Within DFT (PBEsol), Ga₄PAs₂Sb (Cm) (remark: without LO-TO splitting) is found to have a highest zone-center phonon frequency of 345 cm-1.